First-principles data

Compound; Space group; Theory; Result
KPd3B; P6/mmm; DFT (r2SCAN); "RMS Fermi velocity vF,rms 7.36 10⁵ m/s; intermediate plasma frequency ωp normalized to the smallest ωp 1.0"
Mn3GaB; Pm-3m, #221; DFT (r2SCAN); "RMS Fermi velocity vF,rms 5.22 10⁵ m/s; ωp↑² − ωp↓² (↑ majority spin, ↓ minority spin) 11.3 eV²"
YZrNi2Ge4; Immm; DFT (r2SCAN); "RMS Fermi velocity vF,rms 4.43 10⁵ m/s; anisotropy ratio of the plasma frequency (max/min) 1.46"
Sc5Si3; P63/mcm, #193; DFT (r2SCAN); RMS Fermi velocity vF,rms 1.99 10⁵ m/s
B2 TaRu; Pm-3m, #221; DFT (r2SCAN); RMS Fermi velocity vF,rms 5.01 10⁵ m/s
BaNi2H6; P6/mmm; DFT (r2SCAN); "RMS Fermi velocity vF,rms 3.11 10⁵ m/s; intermediate plasma frequency ωp normalized to the smallest ωp 1.3"
RhGa3; P42/mnm; DFT (r2SCAN); RMS Fermi velocity vF,rms 3.76 10⁵ m/s
ScCuSn; P63mc, #186; DFT (r2SCAN); RMS Fermi velocity vF,rms 4.44 10⁵ m/s